ordered Mg0.375Zn0.625O in Pmc21, temperature: 300 by Boltzmann equation in PET-MAD, on a structure that the potential relaxed and DFT didn't => free path beyond which half of the heat is carried at 300 K by the Boltzmann equation in a learned potential 74.9 nm, lattice thermal conductivity along a at 300 K by the Boltzmann equation in a learned potential 29.06 W/(m K), lattice thermal conductivity along b at 300 K by the Boltzmann equation in a learned potential 14.08 W/(m K), lattice thermal conductivity along c at 300 K by the Boltzmann equation in a learned potential 28.85 W/(m K)
KAl2GeAs in P63mc, temperature: 300 by Boltzmann equation in PET-MAD, on a structure that the potential relaxed and DFT didn't => free path beyond which half of the heat is carried at 300 K by the Boltzmann equation in a learned potential 27.5 nm, lattice thermal conductivity along a at 300 K by the Boltzmann equation in a learned potential 7.36 W/(m K), lattice thermal conductivity along b at 300 K by the Boltzmann equation in a learned potential 7.36 W/(m K), lattice thermal conductivity along c at 300 K by the Boltzmann equation in a learned potential 1.76 W/(m K)